Computed values

unsupported single-layer h-BN containing one N monovacancy (V_N) with a single F atom on it, final site on arrival from beneath the relaxed defect, whose faces are inequivalent and one called upper; HSE06-D3(BJ) on r²SCAN+rVV10 geometries; theoretical Γ-point energy gap E$_g$ in a supercell with 71 sheet atoms: 4.98 eV